Formula, System, Functional, Minimum optical phonon frequency ω_min at the Γ point (imaginary modes negative) [1/cm], Mean clamped-ion dielectric constant, Orientationally averaged refractive index in the long-wavelength limit, Optical birefringence (extraordinary minus ordinary)
zincblende MgTe, +1.6% (001) biaxial strain, GGA-PBEsol, 232.6, 5.656, 2.378, -0.014